Simulation summary

Calculations on holes in Na$_{2}$PdSe$_{2}$O$_{8}$ (P$\bar{1}$) with HSE06 + spin-orbit coupling (remark: The holes are so heavy that they may hop rather than move in bands, which the calculation assumes) yield a Seebeck coefficient at 600 K (doping 1e+18 per cm³) of 805 μV/K, a Seebeck coefficient at 600 K (doping 1e+19 per cm³) of 607 μV/K, a Seebeck coefficient at 600 K (doping 1e+20 per cm³) of 408 μV/K and a Seebeck coefficient at 600 K (doping 1e+21 per cm³) of 203 μV/K.
Calculations on Al$_{10}$ZnO$_{16}$ (R3m) (temperature: 300 K) with r2SCAN yield a median free path (heat carriers) of 110 nm, a median speed (heat carriers) of 5.1 km/s and a median lifetime (heat carriers) of 21 ps.
With r2SCAN+rVV10, we obtain for C2H2N8O3Pb (C2/c) a highest phonon frequency of 3542 cm-1, a highest longitudinal phonon frequency at gamma of 3542 cm-1, a mean phonon frequency of 781 cm-1, a Debye temperature of the mean phonon frequency of 1499 K, a widest phonon gap of 1826 cm-1 and a zero point energy of 145.3 meV/atom.
Calculations on Ag$_{2}$Ba$_{2}$AsP (P$\bar{6}$m2) with r2SCAN + spin-orbit coupling (remark: The undoped crystal's own electrons and holes change the coefficient by 10 μV/K or more up to 10¹⁸ per cm³ at 600 K and up to 10¹⁹ at 900 K, and the second set's often at heavier doping and lower temperature too. Those values hang on the gap, and on giving electrons and holes the same relaxation time. r2SCAN usually makes a gap too narrow. HSE06 gives these bands a gap of 0.74 eV) yield a undoped Seebeck coefficient (300 K) of 332 μV/K, a undoped Seebeck coefficient (600 K) of 161 μV/K and a undoped Seebeck coefficient (900 K) of 108 μV/K.